Calculated properties

At the r²SCAN level, ZnCu<sub>2</sub>GeTe<sub>2</sub>Se<sub>2</sub> (Fmm2) shows a D<sub>calc</sub> of 5.757 g/cm^3, a mean NN distance of 2.465 Å, a length of lattice vector a of 8.175 Å, a lattice constant b of 8.277 Å, a unit-cell edge length c of 11.56 Å and a mean separation ⟨d⟩ between tellurium and its 4 closest neighbors of 2.582 Å.
At the HSE06 level, SnMgCa<sub>2</sub>BaSiO<sub>8</sub> (P3) shows a D<sub>calc</sub> of 4.531 g/cm^3, a mean NN distance of 1.931 Å, a length of lattice vector a of 5.570 Å, a unit-cell edge length c of 7.046 Å, a mean separation ⟨d⟩ between silicon and its 4 closest neighbors of 1.650 Å and a mean separation ⟨d⟩ between tin and its 4 closest neighbors of 1.923 Å.
According to r²SCAN, InY<sub>4</sub>Se<sub>2</sub>S (I4/mmm) has a D<sub>calc</sub> of 5.520 g/cm^3, a mean NN distance of 2.874 Å, a length of lattice vector a of 5.845 Å, a unit-cell edge length c of 11.63 Å, a mean separation ⟨d⟩ between selenium and its 6 closest neighbors of 2.919 Å and a mean separation ⟨d⟩ between sulfur and its 6 closest neighbors of 2.886 Å.
According to r²SCAN, SnAlTi<sub>6</sub>C<sub>2</sub> (Fm-3m) has a D<sub>calc</sub> of 5.128 g/cm^3, a mean NN distance of 2.273 Å, a length of lattice vector a of 8.396 Å, a mean separation ⟨d⟩ between aluminum and its 12 closest neighbors of 2.968 Å and a mean separation ⟨d⟩ between tin and its 12 closest neighbors of 2.968 Å.
At the r²SCAN level, Hf<sub>3</sub>Sc<sub>2</sub>YC<sub>6</sub> (C2/m) shows a D<sub>calc</sub> of 8.248 g/cm^3, a mean NN distance of 2.311 Å, a length of lattice vector a of 5.771 Å, a lattice constant b of 9.997 Å, a unit-cell edge length c of 5.814 Å and a conventional unit cell angle β of 109.3 °.
According to PBEsol, Pt<sub>6</sub>CrMn (P4/mmm) has a D<sub>calc</sub> of 18.36 g/cm^3, a mean NN distance of 2.725 Å, a mean separation ⟨d⟩ between manganese and its 12 closest neighbors of 2.739 Å and a mean separation ⟨d⟩ between chromium and its 12 closest neighbors of 2.728 Å.
At the r²SCAN level, Sn<sub>2</sub>InAl<sub>2</sub>PtSr<sub>3</sub> (Amm2) shows a D<sub>calc</sub> of 6.113 g/cm^3, a mean NN distance of 2.968 Å, a length of lattice vector a of 4.646 Å, a lattice constant b of 13.06 Å, a unit-cell edge length c of 7.735 Å and a mean separation ⟨d⟩ between indium and its 6 closest neighbors of 3.014 Å.
At the rVV10 level, As<sub>2</sub>Sb<sub>2</sub>TeSe<sub>2</sub> (Pm) shows a D<sub>calc</sub> of 5.733 g/cm^3, a mean NN distance of 2.818 Å, a length of lattice vector a of 7.070 Å, a lattice constant b of 4.111 Å, a unit-cell edge length c of 13.76 Å and a conventional unit cell angle β of 100.4 °.
According to r²SCAN, Al<sub>2</sub>NiY (Cmcm) has a D<sub>calc</sub> of 4.720 g/cm^3, a mean NN distance of 2.541 Å, a length of lattice vector a of 4.024 Å, a lattice constant b of 10.31 Å, a unit-cell edge length c of 6.834 Å and a mean separation ⟨d⟩ between aluminum and its 4 closest neighbors of 2.512 Å.
At the PBEsol level, SnAl<sub>2</sub>ZnN<sub>4</sub> (Pm) shows a D<sub>calc</sub> of 5.122 g/cm^3, a mean NN distance of 1.922 Å, a length of lattice vector a of 5.278 Å, a lattice constant b of 3.238 Å, a unit-cell edge length c of 5.579 Å and a conventional unit cell angle β of 90.01 °.
At the r²SCAN level, In<sub>2</sub>ScY<sub>5</sub>N<sub>2</sub> (I4/mmm) shows a D<sub>calc</sub> of 5.766 g/cm^3, a mean NN distance of 2.544 Å, a length of lattice vector a of 6.794 Å, a unit-cell edge length c of 9.323 Å, a mean separation ⟨d⟩ between scandium and its 2 closest neighbors of 2.234 Å and a mean separation ⟨d⟩ between yttrium and its 2 closest neighbors of 2.409 Å.
According to HSE06+D3, Bi<sub>4</sub>Se<sub>3</sub>S<sub>5</sub> (Cm) has a D<sub>calc</sub> of 6.652 g/cm^3, a mean NN distance of 2.476 Å, a length of lattice vector a of 16.14 Å, a lattice constant b of 4.070 Å, a unit-cell edge length c of 11.80 Å and a conventional unit cell angle β of 127.4 °.
According to PBEsol, K<sub>4</sub>ICl<sub>3</sub> (Pm-3m) has a D<sub>calc</sub> of 2.355 g/cm^3, a mean NN distance of 3.250 Å, a length of lattice vector a of 6.501 Å, a mean separation ⟨d⟩ between chlorine and its 6 closest neighbors of 3.250 Å and a mean separation ⟨d⟩ between iodine and its 6 closest neighbors of 3.250 Å.
According to PBEsol, Co<sub>3</sub>Fe<sub>2</sub>Pt<sub>4</sub>Mn (P2/m) has a D<sub>calc</sub> of 14.42 g/cm^3, a mean NN distance of 2.596 Å, a length of lattice vector a of 5.870 Å, a lattice constant b of 3.700 Å, a unit-cell edge length c of 5.959 Å and a conventional unit cell angle β of 90.70 °.
At the r2SCAN+D3(BJ) level, HgCd<sub>7</sub>O<sub>8</sub> (Cmmm) shows a D<sub>calc</sub> of 8.769 g/cm^3, a mean NN distance of 2.337 Å, a length of lattice vector a of 6.678 Å, a lattice constant b of 9.471 Å, a unit-cell edge length c of 6.680 Å and a mean separation ⟨d⟩ between mercury and its 2 closest neighbors of 2.405 Å.
According to HSE06, Pd<sub>4</sub>SrBa<sub>3</sub>Te<sub>4</sub> (C2) has a D<sub>calc</sub> of 6.877 g/cm^3, a mean NN distance of 2.958 Å, a length of lattice vector a of 6.521 Å, a lattice constant b of 16.31 Å, a unit-cell edge length c of 6.518 Å and a conventional unit cell angle β of 90.24 °.
According to PBEsol, In<sub>2</sub>CrS<sub>4</sub> (Imma) has a D<sub>calc</sub> of 4.612 g/cm^3, a mean NN distance of 2.453 Å, a length of lattice vector a of 7.326 Å, a lattice constant b of 7.713 Å, a unit-cell edge length c of 10.45 Å and a mean separation ⟨d⟩ between sulfur and its 4 closest neighbors of 2.522 Å. As measured, In2CrS4 (spinel, Fd-3m) has a density of 4.58 g/cm³ (X-ray density).
At the r²SCAN level, PdPtSn4 (P4/mmm) shows a D<sub>calc</sub> of 9.408 g/cm^3, a mean NN distance of 2.812 Å, a mean separation ⟨d⟩ between platinum and its 8 closest neighbors of 2.814 Å and a mean separation ⟨d⟩ between palladium and its 8 closest neighbors of 2.812 Å.
According to PBEsol, NbVTaTiO<sub>8</sub> (Pmm2) has a D<sub>calc</sub> of 3.885 g/cm^3, a mean NN distance of 1.873 Å, a length of lattice vector a of 3.894 Å, a lattice constant b of 6.079 Å, a unit-cell edge length c of 9.038 Å and a mean separation ⟨d⟩ between vanadium and its 5 closest neighbors of 1.915 Å.
At the r2SCAN+D3(BJ) level, MoW<sub>2</sub>ZrSe<sub>5</sub>S<sub>3</sub> (Pm) shows a D<sub>calc</sub> of 7.044 g/cm^3, a mean NN distance of 2.486 Å, a length of lattice vector a of 5.799 Å, a lattice constant b of 3.324 Å, a unit-cell edge length c of 12.79 Å and a conventional unit cell angle β of 91.20 °.
At the PBEsol level, Mg3ZnTe4 (Cm) shows a D<sub>calc</sub> of 4.207 g/cm^3, a mean NN distance of 2.710 Å, a length of lattice vector a of 16.62 Å, a lattice constant b of 4.476 Å, a unit-cell edge length c of 7.787 Å and a conventional unit cell angle β of 117.8 °.
According to rVV10, In<sub>4</sub>Se<sub>5</sub>S<sub>3</sub> (Cm) has a D<sub>calc</sub> of 5.110 g/cm^3, a mean NN distance of 2.537 Å, a length of lattice vector a of 22.07 Å, a lattice constant b of 3.928 Å, a unit-cell edge length c of 7.335 Å and a conventional unit cell angle β of 103.7 °.
At the r²SCAN level, Al<sub>9</sub>Pt<sub>3</sub>Ir<sub>3</sub>W<sub>8</sub>Mo (P1) shows a D<sub>calc</sub> of 13.60 g/cm^3, a mean NN distance of 2.511 Å, a length of lattice vector a of 6.959 Å, a lattice constant b of 6.967 Å, a unit-cell edge length c of 8.629 Å and a mean separation ⟨d⟩ between molybdenum and its 12 closest neighbors of 2.821 Å.
At the r²SCAN level, SnCr<sub>6</sub>Si (Pm-3) shows a D<sub>calc</sub> of 7.653 g/cm^3.